Simulation summary

SiHCl3* → SiHCl2* + Cl* over Si-terminated Mo3Si(110) in the presence of 3.0 CO per nm², 1.35 nm² cell
functional: harmonic transition-state theory on rev-vdW-DF2
remark: this method missed its lab check on clean surfaces' barriers; DFT didn't follow the whole path
log10 of the forward rate constant in s⁻¹ (200 °C): 11.0
log10 of the forward rate constant in s⁻¹ (300 °C): 11.2
log10 of the forward rate constant in s⁻¹ (400 °C): 11.3
log10 of the backward rate constant in s⁻¹ (300 °C, per site at unit coverages): 3.7

reaction Ru(chd)(CO)3* → Ru(chd)(CO)2* + CO* on Al-terminated RuAl(100) precovered with 1.2 chd per nm², 1.61 nm² cell, chd: 1,3-cyclohexadiene
functional: harmonic transition-state theory on optB88-vdW//rev-vdW-DF2
remark: the same calculation in rev-vdW-DF2 missed its lab check on clean surfaces' barriers; the saddle has no imaginary mode on a rigid slab; DFT didn't follow the whole path; may be too fast, as any rise to the separated fragments isn't counted
log10 of the forward rate constant in s⁻¹ (200 °C): 1.9
log10 of the forward rate constant in s⁻¹ (300 °C): 3.8
log10 of the forward rate constant in s⁻¹ (400 °C): 5.1

elementary step cyclo[CCCHCHCH]* → cyclo[CCCCHCH]* + H* on the Si/Ti-terminated Ti5Si3(0001) surface
functional: harmonic transition-state theory on optB88-vdW//rev-vdW-DF2
remark: the same calculation in rev-vdW-DF2 missed its lab check on barriers; the program warned about an electronic state
log10 of the forward rate constant in s⁻¹ (200 °C): -0.1
log10 of the forward rate constant in s⁻¹ (300 °C): 2.2
log10 of the forward rate constant in s⁻¹ (400 °C): 3.8
log10 of the backward rate constant in s⁻¹ (300 °C, per site at unit coverages): -6.6

reaction Ni(CH2CHCH2)(Cp)* → Ni(cyclo[CCHCHCHCH])(CH2CHCH2)* + H* on Si-terminated NiSi2(111) precovered with 15.6 Ni per nm², 1.15 nm² cell
functional: harmonic transition-state theory on rev-vdW-DF2
remark: this method missed its lab check on clean surfaces' barriers; may be too fast, as any rise to the separated fragments isn't counted
log10 of the forward rate constant in s⁻¹ (200 °C): 3.6
log10 of the forward rate constant in s⁻¹ (300 °C): 5.4
log10 of the forward rate constant in s⁻¹ (400 °C): 6.6
log10 of the reaction probability per collision from the gas (300 °C): 0.0

reaction SiCH3* → CH3* + Si* on Ni/Si-terminated NiSi(010) (axes b < a < c)
functional: harmonic transition-state theory on rev-vdW-DF2
remark: this method missed its lab check on barriers
log10 of the forward rate constant in s⁻¹ (200 °C): 3.3
log10 of the forward rate constant in s⁻¹ (300 °C): 4.8
log10 of the forward rate constant in s⁻¹ (400 °C): 5.9
log10 of the backward rate constant in s⁻¹ (300 °C, per site at unit coverages): 5.5

reaction Co(tmeda)(C2H4)* → Co(C2H4)* + tmeda* on Co(0001), tmeda: tetramethylethylenediamine
functional: harmonic transition-state theory on RPBE//rev-vdW-DF2
remark: the barrier may be too low, as DFT didn't follow the whole path
log10 of the forward rate constant in s⁻¹ (200 °C): -0.4
log10 of the forward rate constant in s⁻¹ (300 °C): 1.9
log10 of the forward rate constant in s⁻¹ (400 °C): 3.6
log10 of the backward rate constant in s⁻¹ (300 °C, per site at unit coverages): 2.6

I atom transfer from adsorbed SiIOH to the Si-terminated Mo5Si3(110) surface, leaving SiOH*
functional: harmonic transition-state theory on rev-vdW-DF2
remark: this method missed its lab check on barriers
log10 of the forward rate constant in s⁻¹ (200 °C): 9.6
log10 of the forward rate constant in s⁻¹ (300 °C): 10.2
log10 of the forward rate constant in s⁻¹ (400 °C): 10.5
log10 of the backward rate constant in s⁻¹ (300 °C, per site at unit coverages): 4.5

reaction cyclo[CH2CH2CH2CH2CH2CH2CHCH]* → cyclo[CH2CH2CH2CHCH2CH2CHCH]* + H* on Al/Cu-terminated η2-CuAl(001) (axes b < c < a)
functional: harmonic transition-state theory on rev-vdW-DF2
remark: this method missed its lab check on barriers
log10 of the forward rate constant in s⁻¹ (200 °C): -7.5
log10 of the forward rate constant in s⁻¹ (300 °C): -3.7
log10 of the forward rate constant in s⁻¹ (400 °C): -1.0
log10 of the backward rate constant in s⁻¹ (300 °C, per site at unit coverages): -0.2
log10 of the reaction probability per collision from the gas (300 °C): -9.9

decomposition of CH3OH* into CH2OH* and H* over the Mo/Si-terminated (110) facet of MoSi2 in its tetragonal phase
functional: harmonic transition-state theory on r²SCAN+rVV10//rev-vdW-DF2
remark: the same calculation in rev-vdW-DF2 missed its lab check on barriers; the barrier may be too low, as DFT didn't follow the whole path
log10 of the forward rate constant in s⁻¹ (200 °C): -0.6
log10 of the forward rate constant in s⁻¹ (300 °C): 1.7
log10 of the forward rate constant in s⁻¹ (400 °C): 3.3
log10 of the backward rate constant in s⁻¹ (300 °C, per site at unit coverages): 6.2
log10 of the reaction probability per collision from the gas (300 °C): -6.6

dissociation of adsorbed CH3CH2OH into adsorbed CH2CH2OH and H on (CH3)3CN-precovered Mo(110) (2.9 (CH3)3CN per nm²), 1.75 nm² cell
functional: harmonic transition-state theory on rev-vdW-DF2
remark: this method missed its lab check on clean surfaces' barriers
log10 of the forward rate constant in s⁻¹ (200 °C): 2.5
log10 of the forward rate constant in s⁻¹ (300 °C): 4.2
log10 of the forward rate constant in s⁻¹ (400 °C): 5.3
log10 of the backward rate constant in s⁻¹ (300 °C, per site at unit coverages): 1.9
log10 of the reaction probability per collision from the gas (300 °C, if the layer doesn't block it): -7.5

the reaction Cu(dmap)* → Cu* + dmap* on Al/Cu-terminated θ-CuAl2(101), dmap: 1-dimethylamino-2-propoxide
functional: harmonic transition-state theory on RPBE//rev-vdW-DF2
log10 of the forward rate constant in s⁻¹ (200 °C): 9.7
log10 of the forward rate constant in s⁻¹ (300 °C): 10.2
log10 of the forward rate constant in s⁻¹ (400 °C): 10.6
log10 of the backward rate constant in s⁻¹ (300 °C, per site at unit coverages): 9.6

the reaction Co(CO)3* → Co(CO)2* + CO* on Si-terminated CoSi2(111) precovered with 2.7 Co per nm², 1.12 nm² cell
functional: harmonic transition-state theory on optB88-vdW//rev-vdW-DF2
remark: the same calculation in rev-vdW-DF2 missed its lab check on clean surfaces' barriers
log10 of the forward rate constant in s⁻¹ (200 °C): 11.6
log10 of the forward rate constant in s⁻¹ (300 °C): 11.8
log10 of the forward rate constant in s⁻¹ (400 °C): 11.9

elementary step AlCl3* → AlCl2* + Cl* on IrAl(110) (Al/Ir termination, F precoverage 9.8 nm⁻²), 1.02 nm² cell
functional: harmonic transition-state theory on r²SCAN+rVV10//rev-vdW-DF2
remark: the same calculation in rev-vdW-DF2 missed its lab check on clean surfaces' barriers; the surface itself rearranges; the layer rearranges into a lower form than its reference; an adsorbed state may be short-lived; it may split as it lands; the layer has a lower arrangement that the search missed; counts from the reactant's rearranged layer; the search may have missed a lower arrangement of the layer; may include a further rebuilding of the surface; may be too fast, as any rise to the separated fragments isn't counted
log10 of the forward rate constant in s⁻¹ (200 °C): 11.7
log10 of the forward rate constant in s⁻¹ (300 °C): 11.9
log10 of the forward rate constant in s⁻¹ (400 °C): 12.0

conversion of surface-bound HCOOH to surface-bound COOH and one H adatom on Ir(111) with acac preadsorbed at an areal density of 1.9 nm⁻², 1.61 nm² cell, acac: acetylacetonate
functional: harmonic transition-state theory on RPBE//rev-vdW-DF2
log10 of the forward rate constant in s⁻¹ (200 °C): 2.9
log10 of the forward rate constant in s⁻¹ (300 °C): 4.4
log10 of the forward rate constant in s⁻¹ (400 °C): 5.4
log10 of the backward rate constant in s⁻¹ (300 °C, per site at unit coverages): -2.0

decomposition of adsorbed Hf(HBr)(NH)Br to adsorbed Hf(NH)Br and adsorbed HBr on Hf/N-terminated HfN(100)
functional: harmonic transition-state theory on optB88-vdW//rev-vdW-DF2
remark: the same calculation in rev-vdW-DF2 missed its lab check on barriers; freeing the products takes more than this barrier; a reactant or product has no intact minimum; further bonds break past the saddle
log10 of the forward rate constant in s⁻¹ (200 °C): 10.9
log10 of the forward rate constant in s⁻¹ (300 °C): 11.1
log10 of the forward rate constant in s⁻¹ (400 °C): 11.3

the reaction CCC* → C2* + C* on Ru(10-15) precovered with 14.8 O per nm², 1.35 nm² cell
functional: harmonic transition-state theory on optB88-vdW//rev-vdW-DF2
remark: the same calculation in rev-vdW-DF2 missed its lab check on clean surfaces' barriers; the surface itself rearranges; the layer rearranges into a higher form than its reference, and a lower one may exist; the search may have missed a lower arrangement of the layer; only an estimate, as no saddle converged
log10 of the forward rate constant in s⁻¹ (200 °C): 6.0
log10 of the forward rate constant in s⁻¹ (300 °C): 7.2
log10 of the forward rate constant in s⁻¹ (400 °C): 8.1
log10 of the backward rate constant in s⁻¹ (300 °C, per site at unit coverages): 4.3

SiH3N(CH3)2* dissociation to SiH2N(CH3)2* and H* on N(CH3)2-precovered (3.7 nm⁻²), Si-terminated C54-TiSi2(111), 1.36 nm² cell
functional: harmonic transition-state theory on optB88-vdW//rev-vdW-DF2
remark: the same calculation in rev-vdW-DF2 missed its lab check on clean surfaces' barriers; an adsorbed state may be short-lived; it may split as it lands; the layer rearranges into a higher form than its reference, and a lower one may exist; may be too fast, as any rise to the separated fragments isn't counted
log10 of the forward rate constant in s⁻¹ (200 °C): 3.9
log10 of the forward rate constant in s⁻¹ (300 °C): 5.0
log10 of the forward rate constant in s⁻¹ (400 °C): 5.7

elementary step Si2Cl6* → SiCl2SiCl3* + Cl* on the Si-terminated (10-12) surface of NbSi2 at a preadsorbed Si coverage of 13.7 nm⁻², 1.53 nm² cell
functional: harmonic transition-state theory on optB88-vdW//rev-vdW-DF2
remark: the same calculation in rev-vdW-DF2 missed its lab check on clean surfaces' barriers; the layer has a lower arrangement that the search missed; may be too fast, as any rise to the separated fragments isn't counted
log10 of the forward rate constant in s⁻¹ (200 °C): 9.7
log10 of the forward rate constant in s⁻¹ (300 °C): 10.1
log10 of the forward rate constant in s⁻¹ (400 °C): 10.4
log10 of the reaction probability per collision from the gas (300 °C): -0.5

AlH2(CH3)* → AlH(CH3)* + H* on D0₂₃-ZrAl3(110), Al-terminated
functional: harmonic transition-state theory on RPBE//rev-vdW-DF2
log10 of the forward rate constant in s⁻¹ (200 °C): 10.5
log10 of the forward rate constant in s⁻¹ (300 °C): 11.1
log10 of the forward rate constant in s⁻¹ (400 °C): 11.5
log10 of the backward rate constant in s⁻¹ (300 °C, per site at unit coverages): 11.7
log10 of the reaction probability per collision from the gas (300 °C): 0.0

Al(CH3)2Cl(ad) → Al(CH3)2(ad) + Cl(ad) on Al/Sc-terminated Al3Sc(111) precovered with N(CH3)2 at 4.3 × 10¹⁴ cm⁻², 1.16 nm² cell
functional: harmonic transition-state theory on optB88-vdW//rev-vdW-DF2
remark: the same calculation in rev-vdW-DF2 missed its lab check on clean surfaces' barriers; the surface itself rearranges; the layer rearranges into a higher form than its reference, and a lower one may exist; an adsorbed state may be short-lived; the barrier may be far too high, as the path may not begin at the reactant's lowest pose; a lower path, on which other bonds change too, may exist; may be too fast, as any rise to the separated fragments isn't counted
log10 of the forward rate constant in s⁻¹ (200 °C): -2.5
log10 of the forward rate constant in s⁻¹ (300 °C): 0.0
log10 of the forward rate constant in s⁻¹ (400 °C): 1.8

reaction Rh(C2H4)2(acac)* → Rh(C2H4)(acac)* + C2H4* on Rh(111) precovered with 23.5 B per nm², 1.57 nm² cell, acac: acetylacetonate
functional: harmonic transition-state theory on rev-vdW-DF2
remark: this method missed its lab check on clean surfaces' barriers; an adsorbed state may be short-lived; the layer has a lower arrangement that the search missed; the surface itself rearranges; the search may have missed a lower arrangement of the layer; may be too fast, as any rise to the separated fragments isn't counted
log10 of the forward rate constant in s⁻¹ (200 °C): 10.0
log10 of the forward rate constant in s⁻¹ (300 °C): 10.6
log10 of the forward rate constant in s⁻¹ (400 °C): 11.0

surface reaction Al(C2H5)3* → Al(C2H5)2* + C2H5* on NiAl(110) (Al/Ni termination) precovered with 1.2 iPr-dad/nm², 1.64 nm² cell, iPr-dad: 1,4-diisopropyl-1,4-diazabutadiene
functional: harmonic transition-state theory on r²SCAN+rVV10//rev-vdW-DF2
remark: the same calculation in rev-vdW-DF2 missed its lab check on clean surfaces' barriers; no saddle, and the path may rise further; may be too fast, as any rise to the separated fragments isn't counted
log10 of the forward rate constant in s⁻¹ (200 °C): 11.5
log10 of the forward rate constant in s⁻¹ (300 °C): 11.9
log10 of the forward rate constant in s⁻¹ (400 °C): 12.1
log10 of the reaction probability per collision from the gas (300 °C, if the layer doesn't block it): 0.0

the reaction SiH3CH3* → CH3* + SiH3* on Si-terminated MnP-type RhSi(011) (axes b < a < c) precovered with 10.1 F per nm², 1.58 nm² cell
functional: harmonic transition-state theory on r²SCAN+rVV10//rev-vdW-DF2
remark: the same calculation in rev-vdW-DF2 missed its lab check on clean surfaces' barriers; the surface itself rearranges; the layer rearranges into a lower form than its reference; the layer has a lower arrangement that the search missed; the saddle has no imaginary mode on a rigid slab; counts from the reactant's rearranged layer; the top may be too high, as its layer is in a higher form than the reactant's; may include a further rebuilding of the surface
log10 of the forward rate constant in s⁻¹ (200 °C): -6.3
log10 of the forward rate constant in s⁻¹ (300 °C): -3.2
log10 of the forward rate constant in s⁻¹ (400 °C): -1.0

SiI2OCH3* → SiIOCH3* + I* on Si-terminated ZrSi2(021) (c < a < b)
functional: harmonic transition-state theory on RPBE//rev-vdW-DF2
log10 of the forward rate constant in s⁻¹ (200 °C): 9.8
log10 of the forward rate constant in s⁻¹ (300 °C): 10.3
log10 of the forward rate constant in s⁻¹ (400 °C): 10.7
log10 of the backward rate constant in s⁻¹ (300 °C, per site at unit coverages): 3.1

reaction IrCl(CO)3* → IrCl(CO)2* + CO* on Si-terminated IrSi(011) (axes b < a < c) precovered with 7.6 Cl per nm², 1.57 nm² cell
functional: harmonic transition-state theory on rev-vdW-DF2
remark: this method missed its lab check on clean surfaces' barriers; a bond is so stretched that an adsorbate may be little more than its pieces; the layer rearranges into a higher form than its reference, and a lower one may exist; an adsorbed state may be short-lived; it may split as it lands; may be too fast, as any rise to the separated fragments isn't counted
log10 of the forward rate constant in s⁻¹ (200 °C): 7.8
log10 of the forward rate constant in s⁻¹ (300 °C): 8.6
log10 of the forward rate constant in s⁻¹ (400 °C): 9.2

reaction Ta(N(CH3)2)5* + H* → Ta(N(CH3)2)4* + HN(CH3)2* on N-terminated ε-TaN(10-11)
functional: harmonic transition-state theory on rev-vdW-DF2
remark: this method missed its lab check on barriers; the barrier may be far too high, as the path may not begin at the reactant's lowest pose; only an estimate, as no saddle converged
log10 of the forward rate constant in s⁻¹ (200 °C, per site at unit coverages): -4.4
log10 of the forward rate constant in s⁻¹ (300 °C, per site at unit coverages): -1.1
log10 of the forward rate constant in s⁻¹ (400 °C, per site at unit coverages): 1.1
log10 of the backward rate constant in s⁻¹ (300 °C, per site at unit coverages): -14.8

reaction Ni(tmeda)Cl2* + H* → Ni(tmeda)Cl* + HCl* on Al-terminated Ni2Al3(10-11), tmeda: tetramethylethylenediamine
functional: harmonic transition-state theory on optB88-vdW//rev-vdW-DF2
remark: the same calculation in rev-vdW-DF2 missed its lab check on barriers; the path may rise further; only an estimate, as no saddle converged
log10 of the forward rate constant in s⁻¹ (200 °C, per site at unit coverages): -18.0
log10 of the forward rate constant in s⁻¹ (300 °C, per site at unit coverages): -12.3
log10 of the forward rate constant in s⁻¹ (400 °C, per site at unit coverages): -8.2
log10 of the backward rate constant in s⁻¹ (300 °C, per site at unit coverages): 1.6

scission of surface-bound Al(CH3)3F into surface-bound Al(CH3)2F and CH3 on Pt(111)
functional: harmonic transition-state theory on rev-vdW-DF2
remark: this method missed its lab check on barriers; a bond is so stretched that an adsorbate may be little more than its pieces
log10 of the forward rate constant in s⁻¹ (200 °C): 11.0
log10 of the forward rate constant in s⁻¹ (300 °C): 11.3
log10 of the forward rate constant in s⁻¹ (400 °C): 11.5
log10 of the backward rate constant in s⁻¹ (300 °C, per site at unit coverages): 4.5